Calculated properties

tetragonal ordered Si₀.₂₅Ge₀.₇₅ (I4̄2d) by GFN1-xTB (tight binding) => softest optical mode frequency at q = 0 (negative if unstable) 69.53 1/cm
cubic AlLa₃O (Pm3̄m) by SevenNet-l3i5 (machine-learned potential) => enthalpy of formation -1.36 eV/atom
tetragonal As₂CsKMg₂ (P4mm) by LDA => enthalpy of formation -0.73 eV/atom
orthorhombic C₂SiTi (Pmn2₁) by r²SCAN (remark: doubtful) => direction-averaged hole mass mh (harmonic mean) 1.445 m₀
orthorhombic Ir₂RhTa₃Zr₆ (Cmmm), +2.25% biaxial strain parallel to (100) by GGA-PBEsol => softest optical mode frequency at q = 0 (negative if unstable) 44.24 1/cm
tetragonal BrInO₄Sb₂ (P4/mmm) by MACE-MPA-0 (machine-learned potential) => modulus of rigidity (Hill average) 34.88 GPa, isotropic Young's modulus in the Voigt–Reuss–Hill (VRH) scheme 89.69 GPa, elastic tensor component C11 172.9 GPa, elastic tensor component C12 110.9 GPa, elastic tensor component C13 26.14 GPa, elastic tensor component C33 68.43 GPa
orthorhombic CoLaY (Immm) by GGA-PBEsol => V/N 24.6 Å^3/atom
trigonal Al₂GaN₄Sc (P3m1), +1% [0001] uniaxial strain by GGA-PBEsol => softest optical mode frequency at q = 0 (negative if unstable) 109.5 1/cm, average κL at 300 K 68.73 W m⁻¹ K⁻¹, κph(300 K) perpendicular to the c axis 87.58 W m⁻¹ K⁻¹, phonon thermal conductivity along the c-axis at 300 K 31.05 W m⁻¹ K⁻¹, average κL at 300 K (isotopically pure) 70.22 W m⁻¹ K⁻¹